First-principles data

crystal  symmetry  system  functional  result
rhombohedral Hg3In2Se6  R3, rhombohedral  -  r2SCAN+rVV10  hydrogenic donor binding energy 3.8 meV; effective donor Bohr radius aD 111.9 angstrom; static dielectric constant for point-charge screening 16.9
tetragonal BeCdGe2Sb4  I-4, tetragonal  -  DFT-r2SCAN  bulk modulus B0 52 GPa
Ag16In15TaTe24Se8  P1  -  r2SCAN+rVV10  mass per unit volume 5.97 g/cm^3; E_hull (compound itself excluded from the hull) 49 meV/atom; cohesive energy per atom 3.15 eV per atom
monoclinic SrMg6Ga2  C2/m, monoclinic  -  DFT-r2SCAN  volume 24.4 Å³ per atom
trigonal Ti3VGa2N2  P3m1, trigonal  -  DFT-r2SCAN  bulk modulus B0 170 GPa
monoclinic PrNi3Ge2  C2/m, monoclinic  -  DFT-r2SCAN  formation energy per atom -0.57 eV per atom
hexagonal LaAu3Sn2  P6/mmm, hexagonal  -  DFT-r2SCAN  formation energy per atom -0.35 eV per atom
orthorhombic Sc2Ni2Si (001)  Immm, orthorhombic  non-spin-polarized  DFT-PBEsol  work function φ 2.53 eV
rhombohedral MgGeF6  R-3, rhombohedral  -  DFT-r2SCAN  volume 11.9 Å³ per atom
hexagonal Ta2MnAl3  P6_3/mmc, hexagonal  -  r2SCAN+rVV10  max. atomic moment 2.94 μB; magnetisation μ0M 0.00 T; spin polarization ratio at the Fermi energy (absolute value) 0.00 %; min(E_non-FM) − EFM -163 meV per magnetic atom
orthorhombic Cu2MgSiS4  Pmn2_1, orthorhombic  gap: HSE06, wavelength: 589, thickness: 500  DFT-r2SCAN  theoretical Kane energy at the minimum direct band gap 0.73 eV
orthorhombic Ca4PtGa3  Pmm2, orthorhombic  -  DFT-r2SCAN  bulk modulus B0 43 GPa
InSbSe  Pnma  -  DFT-r2SCAN  formation energy per atom -0.47 eV per atom
rhombohedral Zr2CN  R-3m, rhombohedral  -  DFT-PBEsol  formation energy per atom -1.47 eV per atom
orthorhombic Sc3Se (021)  Cmcm, orthorhombic  -  DFT-r2SCAN  work function φ 3.19 eV
rhombohedral Lu16Bi15IrO48  R3, rhombohedral  -  DFT-r2SCAN  formation energy per atom -2.49 eV per atom